Formula & Symmetry & System & Functional & Remark & Result \\
\hline
isolated slab with 8 metal-atom layers built from bulk ferroelectric Pca21 Hf$_{0.5}$Zr$_{0.5}$O$_{2}$ in the (011) orientation & - & polar axis: c, ordering: alternate Hf and Zr planes, adsorbates per 37 Å²: 1 NH$_{2}$⁻ on positive face, 1 H⁺ on negative face & r2SCAN+rVV10 & the same calculation in HSE06 missed its lab check; sensitive to the arrangement of H; the k-mesh can miss a band edge & IP (bulk VBM, P⁺ surface) 7.08 eV; bulk-referenced ionization potential of the negatively polarized surface 6.15 eV \\
α-quartz SiO$_{2}$ & P3$_{2}$21 & P-on-O substitution, global-minimum configuration found for each charge state & DD-r2SCAN & not checked against measurements & Ω$_{rel}$ at q = 0 26.4 Å3 \\
AlN & - & interstitial N paired with interstitial N, net charge 0 e & r2SCAN & - & Bader partial charge q on one nitrogen atom lying 3.1 Å from the defect center -2.39 e; Bader partial charge q on one nitrogen atom lying 3.2 Å from the defect center -2.37 e; Bader partial charge q on one aluminum atom lying 3.3 Å from the defect center 2.40 e; Bader partial charge q on one aluminum atom lying 4.1 Å from the defect center 2.39 e \\
amorphous InGaZnO_x (In/Ga/Zn molar ratio 4/1/1) & - & In atom (neighbours O at 2.08, 2.08, 2.10, 2.12 and 2.19 Å; nearest metal Ga at 3.01 Å; 2.25 Å from the defect) at an O vacancy (charge +2; the missing O was bonded to 3 In and 1 Zn; nearest metals In at 2.3 Å, In at 2.4 Å, In at 2.4 Å, Zn at 2.7 Å and Ga at 3.6 Å) & LAK ΔSCF on r2SCAN geometries & not checked against measurements; a learned potential made the glass; includes a lasting rearrangement of the glass; without the cell's charged background, about 0.2 eV higher per unit of positive charge & In 3d core-level shift (CLS) from the mean In binding energy in the pristine film -0.03 eV \\
gaseous MoClBr4⁻ & - & triplet, anion of: tetrabromochloromolybdenum & PBE0-D3(BJ)//ωB97X-D3(BJ) & the singlet is spin-contaminated, so the true gap is probably about twice this & singlet–triplet splitting ΔE$_{ST}$ (singlet minus triplet, no ZPE) 0.35 eV \\
gas-phase dissociation GeMe3(CH2Ph) → GeMe3 + CH2Ph & - & - & ωB97M-V//ωB97X-D3(BJ) & not checked against measurements & bond strength (BDE, 0 K) 2.99 eV \\
an isolated pair of neutral V and Br atoms & - & lowest electronic state found, positive if the Br end is positive & scalar-relativistic r2SCAN & - & dipole moment at a separation of 1.2 Å -0.06 D; dipole moment at a separation of 1.3 Å -0.58 D; dipole moment at a separation of 1.4 Å -0.89 D; dipole moment at a separation of 1.5 Å -1.04 D; dipole moment at a separation of 1.6 Å -1.44 D; dipole moment at a separation of 1.8 Å -1.90 D \\
the reaction H2* + F* → HF* + H* on Si-terminated hexagonal MoSi2(10-11) & - & - & optB88-vdW//rev-vdW-DF2 & the same calculation in rev-vdW-DF2 missed its lab check; DFT didn't follow the whole path & energy barrier measured from the isolated adsorbed reactants 1.44 eV \\
Mg–Sn pair (neutral atoms, isolated) & - & zero of energy at infinitely separated atoms, lowest electronic state obtained & scalar-relativistic r2SCAN & not checked against measurements & interatomic potential energy U(r) at r = 0.2 Å 10710.6 eV; interatomic potential energy U(r) at r = 0.25 Å 6592.1 eV; interatomic potential energy U(r) at r = 0.3 Å 4369.4 eV; interatomic potential energy U(r) at r = 0.35 Å 3047.9 eV; interatomic potential energy U(r) at r = 0.4 Å 2165.0 eV; interatomic potential energy U(r) at r = 0.45 Å 1557.3 eV \\
O_i defect in amorphous In-Ga-Zn oxide, cation ratio In:Ga:Zn = 1:4:1 & - & at a site where it rests at charge 0 as a peroxide ion, with O bonded to Ga at 1.89 Å, In at 2.11 Å, and O bonded to Ga at 1.94 Å, Zn at 2.10 Å & HISS & a learned potential made the glass; not checked against measurements, and a related check on crystals missed; a single hole may be bound too weakly; one site in one model & effective electron–electron correlation energy U -0.33 eV \\
(100)-oriented TiO$_{2}$/ZrO$_{2}$ superlattice in the rutile structure & - & 1 and 3 cation planes in turn, stress-free, space group P2, the ideal rutile cell's axes, single domain at 0 K and fixed strain & r2SCAN+rVV10 with PBEsol's Born charges and ε∞ & this method missed its lab check; the cell is polar, so this may be a frozen ferroelectric's response; undoped rutile TiO2 comes out much too soft & minimum principal static relative permittivity 30.5; intermediate principal component of the diagonalized static dielectric tensor 35.8; max. principal static k-value 38.5 \\
amorphous In-Zn mixed oxide with a molar In-to-Zn ratio of 1:2 & - & In atom (bonded to 6 O; 3.31 Å from the defect) at an O vacancy (charge +2; the missing O was bonded to 4 In; nearest metals In at 2.4 Å, In at 2.4 Å, In at 2.5 Å, In at 2.7 Å and Zn at 3.0 Å) & r2SCAN & such values missed their lab check, which had only other elements; a learned potential made the glass; the structure isn't a minimum in HSE06 & indium-115 quadrupolar coupling C_Q 159 MHz; quadrupole asymmetry parameter η 0.71 \\
single V atom on freestanding 1H-NbS$_{2}$ monolayer with one S vacancy in the top S layer & - & adatom arriving from the upper side, at its relaxed position, 47-atom periodic layer & rev-vdW-DF2 & - & WF, atom side 5.71 eV \\
freestanding (0001)-oriented film of wurtzite GaN (P63mc, 3 cation layers thick) & - & 2×2 cell, with 1 × (N³⁻ added on the positive face and N³⁻ taken off on the negative face) per 35 Å² cell & PBEsol on r2SCAN+rVV10 geometries & not checked against measurements; unsure, as the film's gap is nearly or fully closed in r2SCAN+rVV10 & surface formation energy (mean of both faces) 2.61 J/m^2; ΔE vs. bulk WZ (P63mc) 954.6 meV per cation; E$_{vac}$ at the face with positive polarisation charge referenced to E$_{vac}$ at the face with negative polarisation charge -0.72 eV \\
the gas-phase protolysis Rh(C2H4)2Cp + HCOOH → Rh(C2H4)2(HCOO) + CpH & - & - & transition-state theory with Eckart tunneling on ωB97M-V//ωB97X-D3(BJ) & this method missed its lab check on rates; part of the path wasn't followed, so the barrier may be higher & log10 of the per-collision reaction probability at 100 °C in the high-pressure limit -21.4; log10 of the per-collision reaction probability at 200 °C in the high-pressure limit -18.3; log10 of the per-collision reaction probability at 300 °C in the high-pressure limit -16.2; log10 of the per-collision reaction probability at 400 °C in the high-pressure limit -14.7 \\
wurtzite ZnO co-doped with Na (8.33% of cation sites) and In (8.33% of cation sites) & - & fully relaxed, single Zn$_{40}$Na$_{4}$In$_{4}$O$_{48}$ SQS & r2SCAN+rVV10 & - & calculated density 5.570 g/cm^3; effective polar phonon frequency perpendicular to the c axis 384 cm^-1; effective IR-active phonon frequency for E ∥ c 353 cm^-1 \\
Si & - & In at a substitutional site paired with a F interstitial, charge 0, C1 but nearly Cs symmetry, local vibrational mode: the only one, mainly a stretch of Si-F & r2SCAN & - & Δω$_{harm}$ (²⁸Si→³⁰Si, one Si at 1.65 Å from defect F) -8.2 cm^-1 \\
aqueous oxidation of the Si-Sb bond of SiH2(OH)-SbH2 (a cluster model of antimony-doped silicon) by HO2⁻ & - & 3 additional explicit water molecules, 1 M etchant, stepwise oxidation & PBE0-D3(BJ)/SMD//B3LYP-D4 & this method missed its lab check & Gibbs free energy barrier at 25 °C (largest rise from the reactants or any preceding minimum) 40.2 kJ mol⁻¹; log10 of the Eyring rate constant per bond (s⁻¹) at 25 °C and 1 M etchant 5.8 \\
the gas-phase reaction MoO2Br2 + Si(OCH3)(OSiH3)3 → MoO2(CH3O)Br + SiBr(OSiH3)3 & - & second reactant: a molecular model of a methoxy group; surface modeled: silica & ωB97X-D3(BJ) & - & transition-state entropy at 298 K and 1 bar (relative to the separated reactants, singlet path) -235.7 J/(mol K); zero-point contribution to the transition-state enthalpy (relative to the separated reactants, singlet path) 5.4 kJ/mol \\
Zr4Al3 & P6/mmm & r2SCAN structure & HSE06 + Boltzmann transport with a constant mean free path & the same calculation in r2SCAN missed its lab check; may not be converged & Hall carrier density at 295 K from the absolute value of the average Hall coefficient 3.32 ×10²² cm⁻³; μ$_{H}$/λ at 295 K (mean free path λ in nm) 0.975 cm²/(V s) \\
Σ9 (114)[1-10] symmetric tilt grain boundary in rock-salt HfN & - & - & r2SCAN + Landauer transport & this method missed its lab check on pure metals' clean boundaries; may not be converged & resistance-area product 2.42 fΩ m²; mean probability of electron backscattering at the interface 72.9 %; ballistic Landauer conductance per unit area 0.3011 ×10¹⁵ S/m² \\
C–Mo pair (neutral atoms, isolated) & - & pair potential normalized to the Coulomb repulsion of the bare nuclei, lowest electronic state obtained & scalar-relativistic r2SCAN & not checked against measurements & interatomic screening function at 0.125 Å separation 0.399; interatomic screening function at 0.15 Å separation 0.346; interatomic screening function at 0.2 Å separation 0.270; interatomic screening function at 0.25 Å separation 0.218; interatomic screening function at 0.3 Å separation 0.173; interatomic screening function at 0.35 Å separation 0.138 \\
loss of one N atom from adsorbed CH3C(C)N to the Co(0001) surface, leaving CH3CC* and N* & - & - & harmonic transition-state theory on optB88-vdW//rev-vdW-DF2 & the same calculation in rev-vdW-DF2 missed its lab check on barriers & log10 of the forward rate constant in s⁻¹ at 200 °C 4.4; log10 of the forward rate constant in s⁻¹ at 300 °C 6.0; log10 of the forward rate constant in s⁻¹ at 400 °C 7.1; log10 of the backward rate constant in site⁻¹ s⁻¹ at 300 °C and unit coverages 3.0 \\
dissociation of adsorbed WO(C$_{2}$H$_{5}$)Cl$_{3}$ into adsorbed WO(C$_{2}$H$_{4}$)Cl$_{3}$ and H on W(110) & - & - & optB88-vdW//rev-vdW-DF2 & the same calculation in rev-vdW-DF2 missed its lab check & barrier height from the adsorbed reactant to the transition state 0.71 eV \\